low-density a-InGaZnO4 model with ρ = 5.53 g·cm⁻³, O atom (of a hydroxyl; neighbours Ga at 1.95 Å (which has 4 O), Zn at 2.07 Å (5 O), Zn at 2.36 Å (5 O); H at 0.968 Å; 0.97 Å from the defect) at interstitial H (charge +1; as a hydroxyl; nearest metals Ga at 2.3 Å, Zn at 2.6 Å, Zn at 2.9 Å, Zn at 3.6 Å and Zn at 3.6 Å)
functional: LAK with a full core hole on r2SCAN geometries
remark: such values missed their lab check; a learned potential made the glass; includes a lasting rearrangement of the glass
O K-edge NEXAFS onset shift referenced to the same atom without the defect: 1.20 eV
shift of the intensity-weighted mean energy of the O K-edge absorption vs. the same atom with the defect absent: 0.58 eV

amorphous In-Ga-Zn oxide (In:Ga:Zn = 1:2:1), O atom (neighbours Ga at 1.88 Å (which has 4 O), Ga at 1.94 Å (4 O), In at 2.16 Å (5 O), Zn at 2.29 Å (4 O); 2.33 Å from the defect) at an O vacancy (charge +2; the missing O was bonded to 2 Ga and 1 Zn; nearest metals Zn at 2.2 Å, Ga at 2.3 Å, Ga at 2.3 Å, Ga at 3.0 Å and Ga at 3.2 Å)
functional: r2SCAN with half a core hole
remark: such values missed their lab check; a learned potential made the glass
O K-edge NEXAFS onset shift referenced to the same atom without the defect: -0.07 eV
shift of the intensity-weighted mean energy of the O K-edge absorption vs. the same atom with the defect absent: -0.47 eV

amorphous 3:1:1 indium-gallium-zinc oxide, O atom (neighbours Zn at 1.93 Å (which has 4 O), Zn at 1.94 Å (4 O), Zn at 1.96 Å (4 O), In at 2.09 Å (5 O); 2.98 Å from the defect) at an O vacancy (charge +2; the missing O was bonded to 2 In and 2 Zn; nearest metals Zn at 2.2 Å, Zn at 2.7 Å, In at 2.9 Å, Ga at 3.1 Å and Ga at 3.1 Å)
functional: r2SCAN with half a core hole
remark: such values missed their lab check; a learned potential made the glass
O K-edge NEXAFS onset shift referenced to the same atom without the defect: -0.28 eV
shift of the intensity-weighted mean energy of the O K-edge absorption vs. the same atom with the defect absent: 0.12 eV

amorphous 1:3:6 indium-gallium-zinc oxide, O atom (neighbours Ga at 1.86 Å (which has 4 O), Ga at 1.98 Å (4 O), Zn at 2.06 Å (4 O), Zn at 2.08 Å (4 O); 3.01 Å from the defect) at an O vacancy (charge 0; the missing O was bonded to 2 Ga and 1 Zn; nearest metals Ga at 1.3 Å, Ga at 1.7 Å, Zn at 2.3 Å, Ga at 3.1 Å and Zn at 3.1 Å)
functional: LAK with a full core hole on r2SCAN geometries
remark: such values missed their lab check; a learned potential made the glass
O K-edge NEXAFS onset shift referenced to the same atom without the defect: 0.18 eV
shift of the intensity-weighted mean energy of the O K-edge absorption vs. the same atom with the defect absent: -0.03 eV